First-principles data

The Mn interstitial (Mn_i) in zinc-blende Si0.5Ge0.5 (an ordered alloy, charge 0, spin 3/2, about C3v symmetry, nucleus: Si with 4 Ge at 2.39 to 2.48 Å and 1 Mn at 2.45 Å, 2.45 Å from the atom with the most spin, mean of 3 alike) was studied in r2SCAN on HSE06 geometries (remark: the ground state is unsure), where its integrated spin magnetization in the atom's Voronoi volume equals 0.019 electrons.

a single adatom of Mo on Cu(111) with one quarter of its top-layer sites taken by Mn was studied in transition-state theory on PBEsol (remark: not checked against measurements; a lower route may have been missed; functionals disagree on its spin; the added element's arrangement is assumed), where its site-to-site jump frequency per path along the easiest direction at 25 °C equals 2.5e-08 s⁻¹, its site-to-site jump frequency per path along the easiest direction at 100 °C equals 0.00028 s⁻¹, its site-to-site jump frequency per path along the easiest direction at 250 °C equals 12 s⁻¹ and its site-to-site jump frequency per path along the easiest direction at 400 °C equals 4400 s⁻¹.